First-principles data

formula & space group & system & functional & remark & result \\
\hline
ScCu$_{5}$Ga$_{7}$ & C2, monoclinic & - & vdW-DF2 & - & density of states N(E) averaged over approximately E$_{F}$ ± 0.4 eV 0.285 states/eV per atom \\
RuIrO$_{4}$ & I4$_{1}$md, tetragonal & - & LDA & - & density of states N(E) averaged over approximately E$_{F}$ ± 0.4 eV 0.484 states/eV per atom \\
V$_{3}$WRu$_{2}$ & Cmmm, orthorhombic & - & LDA & - & density of states N(E) averaged over approximately E$_{F}$ ± 0.4 eV 1.009 states/eV per atom \\
Ag2Sn3GeTe6 & P-1 & neutral Ge-on-Te antisite (next to 2 Ag, 1 Ge and 3 Sn), 36-atom cell & SOGGA & - & density of states N(E) averaged over approximately E$_{F}$ ± 0.4 eV 0.384 states/eV per atom \\
Ca$_{3}$MgIn$_{12}$ & P4/mmm, tetragonal & neutral native calcium interstitial, cell size N$_{atoms}$ = 32 & PBEsol & - & density of states N(E) averaged over approximately E$_{F}$ ± 0.4 eV 0.457 states/eV per atom \\
Mg$_{3}$La$_{4}$Ag & P4/mmm, tetragonal & - & OFR2 & - & density of states N(E) averaged over approximately E$_{F}$ ± 0.4 eV 1.065 states/eV per atom \\
Nb$_{5}$BGe$_{3}$ & P6$_{3}$/mcm, hexagonal & - & r²SCAN+D3(BJ)-ATM+SOC & - & density of states N(E) averaged over approximately E$_{F}$ ± 0.4 eV 0.453 states/eV per atom \\
Fe$_{2}$B & I4/mcm, tetragonal & gallium at the boron position, doped with 12.5% gallium & PBEsol & - & density of states N(E) averaged over approximately E$_{F}$ ± 0.4 eV 0.862 states/eV per atom; degree of spin polarisation around E$_{F}$ -11.13 %; total spin magnetic moment of the cell 27.85 μB; maximum local spin moment 1.844 μB \\
ordered NbWS$_{3.5}$Se$_{0.5}$ & P1, triclinic & neutral selenium antisite on the tungsten site (next to 5 S and 1 Se), cell size N$_{atoms}$ = 24 & mBEEF & - & density of states N(E) averaged over approximately E$_{F}$ ± 0.4 eV 0.323 states/eV per atom \\
K2ScRuO6 & Fm-3m & Rb substituting for K, 1 in 8 & TPSS & - & density of states N(E) averaged over approximately E$_{F}$ ± 0.4 eV 0.406 states/eV per atom \\
MgSc$_{5}$Pt$_{4}$ & P4/mmm, tetragonal & neutral vacant scandium site (site 2 of 3), cell size N$_{atoms}$ = 40 & PBEsol & doubtful: a label or description may not fit the structure that was computed & density of states N(E) averaged over approximately E$_{F}$ ± 0.4 eV 0.701 states/eV per atom \\
LaYBi$_{2}$ & R-3m, rhombohedral & - & HISS & - & density of states N(E) averaged over approximately E$_{F}$ ± 0.4 eV 0.084 states/eV per atom \\
ordered PdSe$_{0.5}$S$_{1.5}$ & P2$_{1}$, monoclinic & tellurium at the selenium position, site fraction 1/4 & HSE06 & - & density of states N(E) averaged over approximately E$_{F}$ ± 0.4 eV 0.023 states/eV per atom \\
V$_{5}$Rh$_{4}$Pd & P4/mmm, tetragonal & nickel at the rhodium position (site 1 of 2), doped with 25% nickel & TPSS & - & density of states N(E) averaged over approximately E$_{F}$ ± 0.4 eV 1.085 states/eV per atom \\
Cu7GaAl4 & P-1 & neutral Al vacancy (next to 3 Al, 8 Cu and 1 Ga), 24-atom cell & HISS & doubtful & density of states N(E) averaged over approximately E$_{F}$ ± 0.4 eV 0.184 states/eV per atom \\
V$_{6}$AlSn & Pm-3, cubic & - & r2SCAN & doubtful: the average over energy may be far from the value at the Fermi level itself, and can even change the other way & density of states N(E) averaged over approximately E$_{F}$ ± 0.4 eV 1.362 states/eV per atom \\
AuPb$_{3}$ & I-42m, tetragonal & - & revTPSS & - & density of states N(E) averaged over approximately E$_{F}$ ± 0.4 eV 0.480 states/eV per atom \\
LaNiGa$_{3}$ & I4mm, tetragonal & tin at the gallium position (6-fold site), site fraction 1/15 & AM05 & - & density of states N(E) averaged over approximately E$_{F}$ ± 0.4 eV 0.469 states/eV per atom \\
In3AlN3As & P3m1 & - & AM05 & - & density of states N(E) averaged over approximately E$_{F}$ ± 0.4 eV 0.070 states/eV per atom \\
UVC$_{2}$ & Pnma, orthorhombic & - & OFR2 & doubtful: the average over energy may be far from the value at the Fermi level itself, and can even change the other way & density of states N(E) averaged over approximately E$_{F}$ ± 0.4 eV 1.014 states/eV per atom \\
PtAg$_{3}$ & Pm-3m, cubic & palladium at the platinum position, site fraction 1/8 & r2SCAN & - & density of states N(E) averaged over approximately E$_{F}$ ± 0.4 eV 0.286 states/eV per atom \\
Sr$_{4}$Zn$_{3}$Si & Pmm2, orthorhombic & neutral hydrogen interstitial, cell size N$_{atoms}$ = 32 & HSE06 & - & density of states N(E) averaged over approximately E$_{F}$ ± 0.4 eV 0.541 states/eV per atom \\
Sc$_{3}$Cu$_{4}$Ge$_{4}$ & Immm, orthorhombic & lithium at the copper position, doped with 25% lithium & PBEsol & - & density of states N(E) averaged over approximately E$_{F}$ ± 0.4 eV 0.264 states/eV per atom \\
NbMo$_{3}$ & Fm-3m, cubic & manganese at the molybdenum position (next to 8 Mo), doped with 16.7% manganese & HSE06 & doubtful: the average over energy may be far from the value at the Fermi level itself, and can even change the other way & density of states N(E) averaged over approximately E$_{F}$ ± 0.4 eV 0.420 states/eV per atom \\